PdAg (space group P-6m2) by GGA-PBE => volume per atom 16 Å³/atom